DFT results

Within PBEsol, a Si_N center (site 1 of 4) in AlB5N6 (R3) (1/24 substitution) is found to have a substitution energy of 11.10 eV.
Within AM05, Mg4H7F (Amm2) is found to have a computed widest gap near the Fermi level of 3.741 eV and a computed gap between filled and empty levels of 3.741 eV.
Within r2SCAN, a (110)-oriented surface of TiSiGe (F222) (thickness t = 4.2 Å) (remark: doubtful) is found to have a work function of 3.92 eV.
Within LDA, a sheet of VCoCr2Cl12 is found to have a work function of 5.93 eV.
Within PET-OMAD-S (machine-learned potential), ordered In0.75Al0.125Ga0.125Se (P-42m) is found to have a formation energy of -0.48 eV/atom.
The (100) surface of LaCuSb2 (P4/nmm) (4.3 Å film) was studied in PBEsol, where its mean distance to the nearest neighbour equals 2.753 Å, its distance between the film's outermost nuclei equals 3.514 Å and its shortest distance between two atoms equals 2.551 Å.
Within PBEsol, Mg substituting for Ga (site 2 of 4) in InGa2N3 (P3m1) (1 in 12) is found to have a lattice constant a of 3.298 Å, a lattice constant c of 16.22 Å, a mean distance from the doped site to its 4 nearest neighbours of 2.090 Å and a change in volume per atom of 0.336 %.
The (001) surface of Ta2VC3 (Immm) (13.8 Å film) was studied in PBEsol, where its density of states within about 0.2 eV of the Fermi level equals 0.589 states/eV per atom.
The (100) surface of ZrO2 (P42/nmc) (5.4 Å film) was studied in LDA, where its electron affinity equals 2.52 eV. Experimentally, ZrO2 (phase not stated) has an electron affinity of 2.5 eV.
Pt3CoSi4 (P21/m) was studied in SevenNet-0 (machine-learned potential), where its formation energy equals -0.66 eV/atom.
GeSi2N4 (P21/m) was studied in PBE, where its shortest distance between two atoms equals 1.745 Å.
Within PBEsol, a (110)-oriented surface of BaWO4 (I41/amd) (thickness t = 11.3 Å) is found to have an electron affinity of 2.94 eV.
Within LDA, the (11-20) surface of SnSi2Ge3 (P3m1) (8.2 Å film, hydrogen-capped) is found to have an ionization potential of 4.63 eV.
Within PBEsol, ordered In0.125Ga0.5Al0.375As (Pm) is found to have a hole mass (harmonic mean over directions) of 0.119 m_e.
Within PBE0@PBE, a (11-20)-oriented surface of ordered Ga0.5Al0.5N (P3m1) (thickness t = 4.8 Å) is found to have a computed smallest direct gap of 3.466 eV.
Within MACE-MPA-0 (machine-learned potential), TiIrO4 (Cmmm) is found to have a shear modulus (Hill average) of 71.30 GPa and a Young's modulus (Hill average) of 191.9 GPa.
Within PBEsol, a C_i (q = 0) center in AlVC2 (P63mc) (32-atom simulation cell) (remark: doubtful) is found to have a computed widest gap near the Fermi level of 0.581 eV.
SnSi5C3Ge3 (P3m1) was studied in PBE, where its lattice constant a equals 3.604 Å and its lattice constant c equals 18.00 Å.
Mg3Sb2 (Pn-3m) was studied in r2SCAN, where its density equals 3.624 g/cm³, its mean distance to the nearest neighbour equals 2.866 Å, its lattice constant a equals 6.619 Å and its mean distance from Sb to its 6 nearest neighbours equals 2.866 Å. In experiments on Mg3Sb2 (P-3m1), the density is 4.09 g/cm³.
A P_As center (site 3 of 5) in Ga3Al3As5Sb (P3m1) (1/15 substitution) was studied in PET-OMat-S (machine-learned potential), where its substitution energy equals -0.12 eV.
Within PBEsol, a (001)-oriented surface of Hf2NbN3 (Immm) (thickness t = 14.2 Å) is found to have a work function of 3.64 eV.
A (010)-oriented surface of LiInSe2 (Pna21) (thickness t = 8.4 Å) was studied in r2SCAN, where its surface energy equals 0.43 J/m2.
Within r2SCAN, a v_Y (q = 0) center in YTh3 (Pm-3m) (32-atom supercell, Th-rich conditions) (remark: doubtful) is found to have a formation energy of 2.13 eV.
Within r2SCAN+D3(BJ), a sheet of ordered In0.25Ga0.75Se (P21/m) (3-layer slab) is found to have a cleavage energy of 0.27 J/m2.
Within MACE-MPA-0 (machine-learned potential), a (100)-oriented surface of Cd2ZnS2Se (Imm2) (thickness t = 6.1 Å) is found to have a surface energy of 0.36 J/m2.
Within HSE06@PBE, Sr2InPO6 (Fm-3m) is found to have a computed band gap of 3.29 eV.
A (110)-oriented surface of TiTaGe2Si2 (F222) (thickness t = 6.3 Å) was studied in r2SCAN, where its work function equals 4.72 eV.
Ba2SrTi3O9 (P4mm) was studied in LDA+U, where its computed widest gap near the Fermi level equals 2.093 eV and its computed gap between filled and empty levels equals 2.093 eV.
Within rVV10, a sheet of molybdomenite (PbSeO3) (3-layer slab) is found to have a cleavage energy of 1.02 J/m2.
Within PBEsol, a v_C (q = 0) center (next to 3 Si and 1 Ta) in ordered Ta0.5Nb0.5SiC2 (P3m1) (32-atom simulation cell) is found to have a mean outward shift of the defect site's first shell of neighbours of -0.107 Å and a largest shift of a host atom of 0.311 Å.
Within MACE-MPA-0 (machine-learned potential), a Cl_Br (q = 0) center in a sheet of ordered TiNCl0.5Br0.5 (24-atom simulation cell, with respect to the elemental phases) is found to have a formation energy of -0.40 eV.
Nb6AlSn (Pm-3) was studied in WC, where its density of states within about 0.4 eV of the Fermi level equals 1.208 states/eV per atom.